Computed values

- AsSc3Te2 (C2/m, #12), wavelength: 555, thickness: 200: PBEsol b* color value (+ yellow, − blue) -3, C* (CIE L*C*h) 4, flat-surface solar absorptance 59 %, T_vis (daylight, 200 nm thick film) 0.00 %, energy width of the hyperbolic regime 0.18 eV, difference in %R between polarizations (λ = 555 nm) 3 points
- AlB2-type magnesium diboride (P6/mmm, #191), wavelength: 633, thickness: 10: PBEsol b* color value (+ yellow, − blue) 13.5, C* (CIE L*C*h) 14, flat-surface solar absorptance 28 %, T_vis (daylight, 10 nm thick film) 51 %, energy width of the hyperbolic regime 0.00 eV, difference in %R between polarizations (λ = 633 nm) 42 points
- chromium aluminium carbide MAX phase (P6_3/mmc, #194), wavelength: 633, thickness: 10: PBEsol b* color value (+ yellow, − blue) -1, C* (CIE L*C*h) 5, flat-surface solar absorptance 48 %, T_vis (daylight, 10 nm thick film) 24 %, energy width of the hyperbolic regime 0.00 eV, difference in %R between polarizations (λ = 633 nm) 15 points
- Y6Ga2Al (Pnma), wavelength: 555, thickness: 200: r2SCAN b* color value (+ yellow, − blue) 6, C* (CIE L*C*h) 6, flat-surface solar absorptance 46 %, T_vis (daylight, 200 nm thick film) 0.00 %, energy width of the hyperbolic regime 0.00 eV, difference in %R between polarizations (λ = 555 nm) 7 points
- trititanium aluminide (P6_3/mmc, #194), wavelength: 633, thickness: 10: PBEsol b* color value (+ yellow, − blue) -2, C* (CIE L*C*h) 2, flat-surface solar absorptance 39 %, T_vis (daylight, 10 nm thick film) 17 %, energy width of the hyperbolic regime 0.00 eV, difference in %R between polarizations (λ = 633 nm) 0 points
- SiTi2 (I4/mcm, #140), wavelength: 633, thickness: 10: PBEsol b* color value (+ yellow, − blue) -1, C* (CIE L*C*h) 3, flat-surface solar absorptance 43 %, T_vis (daylight, 10 nm thick film) 23 %, energy width of the hyperbolic regime 0.00 eV, difference in %R between polarizations (λ = 633 nm) 2 points
- GaNi6Ti (P4/mmm, #123), wavelength: 555, thickness: 200: PBEsol b* color value (+ yellow, − blue) 2, C* (CIE L*C*h) 4, flat-surface solar absorptance 35 %, T_vis (daylight, 200 nm thick film) 0.00 %, energy width of the hyperbolic regime 0.00 eV, difference in %R between polarizations (λ = 555 nm) 2 points
- AuSb (Fm-3m), wavelength: 633, thickness: 10: r2SCAN b* color value (+ yellow, − blue) -5, C* (CIE L*C*h) 7, flat-surface solar absorptance 16 %, T_vis (daylight, 10 nm thick film) 17 %, energy width of the hyperbolic regime 0.00 eV, difference in %R between polarizations (λ = 633 nm) 0 points
- Mn6Zn2CN (P4/mmm), wavelength: 633, thickness: 10: r2SCAN b* color value (+ yellow, − blue) 3, C* (CIE L*C*h) 3, flat-surface solar absorptance 51 %, T_vis (daylight, 10 nm thick film) 26 %, energy width of the hyperbolic regime 0.00 eV, difference in %R between polarizations (λ = 633 nm) 0 points
- N4Y3Zr2 (P-3m1, #164), wavelength: 633, thickness: 10: PBEsol b* color value (+ yellow, − blue) 38, C* (CIE L*C*h) 38, flat-surface solar absorptance 40 %, T_vis (daylight, 10 nm thick film) 53 %, energy width of the hyperbolic regime 0.00 eV, difference in %R between polarizations (λ = 633 nm) 4 points
- V3Te (Pm-3n), wavelength: 790, thickness: 10: r2SCAN b* color value (+ yellow, − blue) 0.0, C* (CIE L*C*h) 1, flat-surface solar absorptance 37 %, T_vis (daylight, 10 nm thick film) 12 %, energy width of the hyperbolic regime 0.00 eV, difference in %R between polarizations (λ = 790 nm) 0 points
- Sc2In2Se (R-3m), wavelength: 633, thickness: 10: PBEsol b* color value (+ yellow, − blue) 3, C* (CIE L*C*h) 7, flat-surface solar absorptance 41 %, T_vis (daylight, 10 nm thick film) 35 %, energy width of the hyperbolic regime 0.00 eV, difference in %R between polarizations (λ = 633 nm) 8 points